First-principles data

compound	symmetry	method	result
YAgSe2O8	R-3	r²SCAN	electron band mass 0.51 m0
BiRuAsO	P4/nmm	r²SCAN	ρλ product along the least favorable axis 116 ×10⁻¹⁶ Ω m²
NiNb2O6 (nickel niobate)	P-1	r2SCAN+U	density-of-states mass of conduction electrons 3.8 m0; effective density of states for electrons at T = 300 K 1.8e+20 cm⁻³; spacing of the two lowest conduction bands in the spin channel of the CBM 0.00 eV; energy offset to the CBM of the other spin channel 0.16 eV; effective hole mass 11 m0; hole density-of-states effective mass 7.4 m0
PdSeO3 (palladium selenite)	P21/m	r2SCAN+rVV10	electron effective mass m* along a direction tilted 21° from the reciprocal axis a* 1.1 m0; conduction-band effective mass at 21° from the c axis 3.4 m0; electron effective mass along b 8.6 m0